Ba-doped, O-deficient tetragonal ZrO2 (P42/nmc) with Ba on 3.12% of cation sites and compensating vacancies on 1.56% of O sites, coherent with the (111) plane of the polar phase at 0% biaxial strain, in its own most stable orientation, one SQS supercell (Zr31BaO63)
functional: r2SCAN+rVV10
effective coordination number around Ba: 7.4
average bond distance of Ba to its bonded neighbors: 2.585 Å
effective coordination number around Zr: 6.5
average bond distance of Zr to its bonded neighbors: 2.149 Å
effective coordination number around O: 3.3
average bond distance of O to its bonded neighbors: 2.152 Å